Calculated properties

short-circuited NiSi$_2$(111)/Al$_{0.67}$Sc$_{0.33}$N(0001)/NiSi$_2$(111) capacitor with a wurtzite film and Si-terminated electrodes, 8 cation planes thick, ordered alloy with zigzag chains of the rarer cation, fluorite-type NiSi2 strained to fit the film, abrupt single-domain model, polarized from bottom to top, with one N vacancy in the outermost layer at the top interface, one per 83 Å², neutral cell
functional: r2SCAN+rVV10
remark: not checked against measurements
ΔN$_e$ (Bader, defect to bottom electrode's own atoms): 0.12
number of electrons accepted from the defect by the atoms of the top electrode itself, from Bader charge analysis: 1.26

Si$_2$Ti [Cmcm], solute Fe atoms, chemical-potential range limited by precipitation of the pure elements or by vacancies forming spontaneously, without other compounds as competing phases
functional: PBEsol on r2SCAN geometries
remark: not checked against measurements; this route is in doubt
equilibrium interstitial diffusion activation energy Q in the Ti-rich limit, measured from its lowest-energy site: 3.98 eV
equilibrium interstitial diffusion activation energy Q in the Si-rich limit, measured from its lowest-energy site: 3.82 eV